Simulation summary

HfTiTe4 [P2/m], In substituting for Hf, 1 in 4
functional: optB88-vdW
substitution energy: 2.57 eV